First-principles data

Calculations on the (11-20) surface of LaRhGa [P63/mmc] (6.5 Å film) with r²SCAN+SOC (remark: doubtful: the cell's symmetry or starting geometry may have kept it from a lower structure) yield an electron work function of 3.42 eV.
Calculations on a bismuth atom occupying a tin lattice site ($\mathrm{Bi_{Sn}}$) (site 1 of 2) in Ge$_{3}$Sn$_{2}$SiN$_{8}$ [Pm, No. 6] (1 in 4) with vdW-DF-C09 (remark: doubtful: it includes the strain energy of another functional's geometry) yield a ΔE$_{sub}$ of 3.11 eV.
Calculations on the (010) surface of Ga4NP2As [Cm] (5.6 Å film) with HSE12 yield an electron affinity (EA) of 4.37 eV.
Calculations on an iron atom occupying a molybdenum lattice site ($\mathrm{Fe_{Mo}}$) in beta-moly disilicide [P6$_{2}$22, No. 180] (1 in 9) with DFT (LDA) yield a total magnetic moment per cell of 1.938 μB and a highest spin magnetic moment among all atomic sites of 1.427 μB.
With DFT-HSE06, we obtain for an indium atom occupying a scandium lattice site ($\mathrm{In_{Sc}}$) in SnTiSc$_{2}$N [P4/mmm, No. 123] (1 in 12) a N(E) within ~0.4 eV of E$_{F}$ of 0.628 states/eV per atom.
With DFT-HSE06, we obtain for a (11$\bar{2}$0)-oriented IrV$_{2}$C surface [P6$_{3}$/mmc, No. 194] (4.2 Å film) (remark: doubtful: it includes the strain energy of another functional's geometry) a γ$_{surf}$ of 3.27 J/m2.
With MS-PBEl, we obtain for a neutral Ru-on-Rh antisite in YRuRh2C [P4/mmm] (30-atom cell) a N(E) within ~0.4 eV of E$_{F}$ of 0.505 states/eV per atom.
Calculations on the (010) surface of CaCuBi [Pnma] (6.9 Å film) with HISS yield a theoretical E$_{g}$ (direct) of 0.578 eV.
With AM05, we obtain for an antimony atom occupying a zinc lattice site ($\mathrm{Sb_{Zn}}$) in ZnSr$_{2}$TeO$_{6}$ [C2/m, No. 12] (1 in 4) a theoretical E$_{LUMO}$ − E$_{HOMO}$ of 0.000 eV.
With DFT-r2SCAN, we obtain for the (010) surface of In3Al2P4As [Imm2] (6.1 Å film) a valence band maximum below the vacuum level of 5.32 eV.
With DFT-PBEsol, we obtain for a (110)-oriented CuAg$_{4}$La$_{5}$ surface [P4/mmm, No. 123] (10.4 Å film) a γ$_{surf}$ of 0.83 J/m2.
Calculations on a (100)-oriented Fe$_{2}$Y$_{3}$B$_{2}$N$_{3}$ surface [I4/mmm, No. 139] (5.1 Å film) with DFT-PBEsol yield a γ$_{surf}$ of 2.55 J/m2.
Calculations on Sn$_{2}$GaNiO$_{6}$ [R3, No. 146] with vdW-DF2 yield a heat of formation of -1.52 eV atom⁻¹.
With DFT-r2SCAN, we obtain for the (110) surface of Heusler ZrNi2In [Fm-3m] (4.4 Å film) a γ$_{surf}$ of 1.61 J/m2.
With DFT-r2SCAN, we obtain for a neutral aluminum vacancy ($\mathrm{V_{Al}}$) in AlBN$_{2}$ [P$\bar{4}$m2, No. 115] (32-atom cell) (remark: doubtful: the moment doesn't fit the electron count, so bands are partly filled on this k-mesh) a total magnetic moment per cell of 0.875 μB and a highest spin magnetic moment among all atomic sites of 0.242 μB.
With HISS+SOC, we obtain for the (010) surface plane of magnesium ditelluride (MgTe$_{2}$) [Pnnm, No. 58] (10.6 Å film) a theoretical bandgap energy of 1.62 eV.
Calculations on Ti$_{5}$Ge$_{2}$Si [Fmmm, No. 69] with DFT-HSE06 yield a N(E) within ~0.4 eV of E$_{F}$ of 0.769 states/eV per atom.
Calculations on a (010)-oriented Sc$_{3}$NO$_{3}$ surface [P2$_{1}$/m, No. 11] (6.3 Å film) with DFT (LDA) yield a valence band maximum below the vacuum level of 5.22 eV.
Calculations on a neutral nitrogen vacancy ($\mathrm{Vac_{N}}$) (site 1 of 6) in W$_{4}$VTiN$_{6}$ [Pm, No. 6] (24-atom cell, from the pure elements) with rev-vdW-DF2 (remark: doubtful: it includes the strain energy of another functional's geometry) yield a formation energy of 1.88 eV.
Calculations on neutral antisite aluminum on the magnesium sublattice ($\mathrm{Al_{Mg}}$) in AlFeMgO$_{4}$ [Imma, No. 74] (28-atom cell) with LC-ωPBE (remark: doubtful: the run may have ended in a false, metastable or unconverged electronic or spin state) yield a theoretical largest eigenvalue gap in the neighborhood of the Fermi level of 3.822 eV, a theoretical E$_{LUMO}$ − E$_{HOMO}$ of 0.000 eV and a total magnetic moment per cell of 0.000 μB.
Calculations on a manganese atom occupying a gallium lattice site ($\mathrm{Mn_{Ga}}$) (site 1 of 3) in Ga$_{7}$Te$_{10}$ [R32, No. 155] (1 in 14) with r²SCAN+rVV10 (remark: doubtful: the moment doesn't fit the electron count, so bands are partly filled on this k-mesh) yield a total magnetic moment per cell of 4.25 μB and a highest spin magnetic moment among all atomic sites of 4.296 μB.
Calculations on a nickel atom occupying a tin lattice site ($\mathrm{Ni_{Sn}}$) in L12 SnPt$_{3}$ [Pm$\bar{3}$m, No. 221] (1 in 8) with DFT-HSE06 (remark: doubtful) yield a total magnetic moment per cell of 3.615 μB.
Calculations on SnCd$_{2}$SiAs$_{4}$ [I$\bar{4}$, No. 82] with DFT-r2SCAN yield a lattice parameter a of 6.032 Å and a cell parameter along the c axis of 11.48 Å.
Calculations on a (110)-oriented ZnCoRhTi surface [F$\bar{4}$3m, No. 216] (8.3 Å film) with DFT-HSE06 yield a theoretical bandgap energy of 0.00 eV.
With DFT (LDA), we obtain for the (100) surface of Y3Sn7 [Cmmm] (8.7 Å film) a theoretical bandgap energy of 0.00 eV.
With rVV10, we obtain for ReWS$_{2}$Te$_{2}$ [Cm, No. 8] a N(E) within ~0.4 eV of E$_{F}$ of 0.240 states/eV per atom.
With DFT-PBEsol, we obtain for a vanadium atom occupying a titanium lattice site in ZnPd$_{2}$Ti [I4/mmm, No. 139] (1 in 8) (remark: doubtful: the average over energy may be far from the value at the Fermi level itself, and can even change the other way) a N(E) within ~0.4 eV of E$_{F}$ of 0.696 states/eV per atom.
With DD-r²SCANH, we obtain for a cadmium atom occupying a scandium lattice site ($\mathrm{Cd_{Sc}}$) (site 1 of 4) in TiHfSc$_{4}$O$_{10}$ [Cm, No. 8] (1 in 12) (remark: doubtful) a theoretical largest eigenvalue gap in the neighborhood of the Fermi level of 3.138 eV.
With DFT-HSE06, we obtain for a neutral lanthanum vacancy ($\mathrm{Vac_{La}}$) in lanthanum orthovanadate (LaVO$_{4}$) [I4$_{1}$/a, No. 88] (48-atom cell) (remark: doubtful: the run may have ended in a false, metastable or unconverged electronic or spin state) a theoretical E$_{LUMO}$ − E$_{HOMO}$ of 0.000 eV.
Calculations on the (110) surface of La6CN2 [P-1] (9.3 Å film) with DFT-r2SCAN yield a theoretical bandgap energy of 0.00 eV.
Calculations on the (100) surface of FrK2CrO4 [I-42m] (6.4 Å film) with DFT-PBEsol yield a γ$_{surf}$ of 0.27 J/m2.
With DFT-PBEsol, we obtain for the (100) surface of CaMnAsH [P4/nmm] (7.6 Å film) a magnetic moment of 0.56 μB/atom.